| Formula | Space group | Case | Functional | Mean lattice thermal conductivity at 300 K by the Boltzmann equation in r2SCAN, with one element's mass changed [W/(m K)] | Lattice thermal conductivity in its best direction at 300 K by the Boltzmann equation in r2SCAN, with one element's mass changed [W/(m K)] | Lattice thermal conductivity in its worst direction at 300 K by the Boltzmann equation in r2SCAN, with one element's mass changed [W/(m K)] | Ratio of the best direction's lattice thermal conductivity to the worst's at 300 K by the Boltzmann equation in r2SCAN, with one element's mass changed | Mean lattice thermal conductivity with one isotope of each element at 300 K by the Boltzmann equation in r2SCAN, with one element's mass changed [W/(m K)] | Mean width of the phonons, as a share of their frequency, at 300 K by the Boltzmann equation in r2SCAN, with one element's mass changed [%] |
|---|---|---|---|---|---|---|---|---|---|
| LiZnGaGeP2S2 | P-421m | temperature: 300, mass of: Ga, mass: 115.0 | Boltzmann equation in r2SCAN, with Ga's mass set to 115 | 14.96 | 19.70 | 5.48 | 3.60 | 15.86 | 0.74 |
| Cu2BeSiS4 | I-4 | temperature: 300, mass of: Cu, mass: 7.0 | Boltzmann equation in r2SCAN, with Cu's mass set to 7 | 42.98 | 45.75 | 41.59 | 1.10 | 43.84 | 1.39 |
| Si3C2S2 | P-4m2 | temperature: 300, mass of: C, mass: 28.0 | Boltzmann equation in r2SCAN+D4, with C's mass set to 28 | 99.46 | 146.15 | 6.08 | 24.03 | 106.86 | 0.22 |
| ZnGeN2 | Pmc21 | temperature: 300, grain: 20, mass of: Ge, mass: 118.7 | Boltzmann equation in r2SCAN, with Ge's mass set to 118.7 | 74.90 | 86.90 | 59.86 | 1.45 | 92.63 | 0.40 |
| ordered ZnTe0.75Se0.25 | P-43m | temperature: 300, grain: 50, mass of: Se, mass: 127.6 | Boltzmann equation in r2SCAN+rVV10, with Se's mass set to 127.6 | 15.90 | 15.90 | 15.90 | 1.00 | 16.46 | 1.05 |
| Ca2Y3In3Te8 | R-3m | temperature: 300, mass of: Y, mass: 175.0 | Boltzmann equation in r2SCAN, with Y's mass set to 175 | 1.40 | 1.41 | 1.39 | 1.02 | 1.41 | 2.70 |
| ZnBeO2 | I-42d | temperature: 300, grain: 20, mass of: Zn, mass: 9.0 | Boltzmann equation in r2SCAN, with Zn's mass set to 9 | 77.18 | 80.22 | 71.12 | 1.13 | 78.53 | 0.39 |
| LiTaSe2 | R3m | temperature: 300, mass of: Li, mass: 1.0 | Boltzmann equation in r2SCAN+rVV10, with Li's mass set to 1 | 13.19 | 17.46 | 4.64 | 3.76 | 13.89 | 1.89 |
| Li3Be3As2P | P4/nmm | temperature: 300, mass of: P, mass: 74.9 | Boltzmann equation in r2SCAN, with P's mass set to 74.9 | 7.76 | 9.67 | 3.94 | 2.45 | 7.79 | 3.10 |
| MgZr(BO3)2 | R-3 | temperature: 300, mass of: Zr, mass: 24.3 | Boltzmann equation in r2SCAN, with Zr's mass set to 24.3 | 13.98 | 15.02 | 11.89 | 1.26 | 14.28 | 1.11 |
| emplectite BiCuS2 | - | temperature: 300, mass of: Cu, mass: 209.0 | Boltzmann equation in r2SCAN+rVV10, with Cu's mass set to 209 | 2.34 | 3.21 | 1.55 | 2.07 | 2.35 | 3.11 |
| cubic BaSnO3 | Pm-3m | temperature: 300, grain: 20, mass of: O, mass: 4.0 | Boltzmann equation in r2SCAN, with O's mass set to 4 | 14.60 | 14.60 | 14.60 | 1.00 | 15.32 | 2.11 |
| MoSeS | P-3m1 | temperature: 300, mass of: Mo, mass: 183.8 | Boltzmann equation in r2SCAN+rVV10, with Mo's mass set to 183.8 | 42.73 | 63.60 | 1.01 | 63.23 | 66.07 | 0.20 |
| SmS2 | C2/m | temperature: 300, mass of: S, mass: 133.0 | Boltzmann equation in r2SCAN, with S's mass set to 133 | 4.89 | 5.39 | 4.19 | 1.29 | 4.95 | 1.21 |
| ZnSi2S | R3m | temperature: 300, mass of: Zn, mass: 28.1 | Boltzmann equation in r2SCAN+rVV10, with Zn's mass set to 28.1 | 31.11 | 32.34 | 28.64 | 1.13 | 32.13 | 0.82 |
| RbRaYWO6 | F-43m | temperature: 300, mass of: Ra, mass: 137.3 | Boltzmann equation in r2SCAN, with Ra's mass set to 137.3 | 6.35 | 6.35 | 6.35 | 1.00 | 6.39 | 1.72 |
| half-Heusler NbIrGe | F-43m | temperature: 300, grain: 20, mass of: Nb, mass: 50.9 | Boltzmann equation in r2SCAN+rVV10, with Nb's mass set to 50.9 | 39.32 | 39.32 | 39.32 | 1.00 | 40.33 | 0.35 |
| KTlIn2Te4 | I422 | temperature: 300, mass of: K, mass: 204.4 | Boltzmann equation in r2SCAN+rVV10, with K's mass set to 204.4 | 0.59 | 1.06 | 0.35 | 3.01 | 0.59 | 4.28 |
| BeSiO3 | R-3c | temperature: 300, mass of: Be, mass: 4.0 | Boltzmann equation in r2SCAN, with Be's mass set to 4 | 14.66 | 17.24 | 13.38 | 1.29 | 14.69 | 6.72 |
| Tl2PdAs4Se8 | P-1 | temperature: 300, mass of: Tl, mass: 23.0 | Boltzmann equation in r2SCAN+rVV10, with Tl's mass set to 23 | 0.56 | 0.82 | 0.33 | 2.50 | 0.56 | 4.61 |
| NiAs-type MgSe | P63/mmc | temperature: 300, mass of: Mg, mass: 50.9 | Boltzmann equation in r2SCAN, with Mg's mass set to 50.9 | 4.20 | 5.07 | 3.76 | 1.35 | 4.37 | 2.14 |
| tungstenite (WS2) | P63/mmc | temperature: 300, mass of: W, mass: 96.0 | Boltzmann equation in r2SCAN+D4, with W's mass set to 96 | 92.50 | 136.98 | 3.55 | 38.62 | 97.12 | 0.18 |
| Ca2BiTaO6 | P21 | temperature: 300, mass of: Bi, mass: 138.9 | Boltzmann equation in r2SCAN, with Bi's mass set to 138.9 | 2.21 | 2.38 | 2.12 | 1.12 | 2.21 | 3.87 |